Calculated properties

[r2SCAN] Ga2AlBAs4 (P3m1): lowest zone-centre optic mode frequency (negative when imaginary) = 55.58 1/cm
[r2SCAN] cubic perovskite rubidium tantalate (remark: doubtful: two programs disagree under PBEsol): lowest zone-centre optic mode frequency (negative when imaginary) = -135.3 1/cm
[r2SCAN] InGa3NSb3 (P3m1): lowest zone-centre optic mode frequency (negative when imaginary) = -104.2 1/cm
[PBEsol] ScCuSSe (P3m1): lowest zone-centre optic mode frequency (negative when imaginary) = 95.04 1/cm